Simulation summary

compound, space group, method, cell volume per atom [Å3/atom]
Al2ScYO6, "P-3m1, #164", PBE, 11.3